Simulation summary

With DFT-HSE06, we obtain for Ru6TaTi4W in Imm2 a formation energy of -0.70 eV atom⁻¹.

With DFT-PBEsol, we obtain for ordered ZrTe0.5Se1.5 in Cm a formation energy of -1.15 eV atom⁻¹.

With DFT-HSE06, we obtain for KBiTe2 in R-3m (remark: doubtful: it includes the strain energy of another functional's geometry) a formation energy of -0.68 eV atom⁻¹.

With DFT-HSE06, we obtain for Al12Nb3Ti in Im-3m (remark: doubtful: it includes the strain energy of another functional's geometry) a formation energy of -0.34 eV atom⁻¹.

With PET-OMat-S (machine-learned potential), we obtain for ordered PbCd3Se2Te1.5S0.5 in Fmm2 a formation energy of -0.48 eV atom⁻¹.

Calculations on PtAg in P-3m1 with N12 (remark: doubtful: it includes the strain energy of another functional's geometry) yield a formation energy of 0.00 eV atom⁻¹.

Calculations on ordered TiSnS0.5Se3.5 in Cm with r²SCAN-L (remark: doubtful: it includes the strain energy of another functional's geometry) yield a formation energy of -0.78 eV atom⁻¹.

With DFT-PBEsol, we obtain for N2WZn in P6_3/mmc a formation energy of -0.41 eV atom⁻¹.

With PET-OMAD-S (machine-learned potential), we obtain for Ag2HgSnS2Se2 in P1 a formation energy of -0.20 eV atom⁻¹.

With vdW-DF3-opt2, we obtain for BaYAgSe3 in Cmcm (remark: doubtful: it includes the strain energy of another functional's geometry) a formation energy of -1.63 eV atom⁻¹.

Calculations on Rh2W in I4_1/amd with r²SCAN+SOC yield a formation energy of -0.17 eV atom⁻¹.

With MS-B86bl, we obtain for AsBiTe3 in P2_1/m (remark: doubtful: it includes the strain energy of another functional's geometry) a formation energy of -0.07 eV atom⁻¹.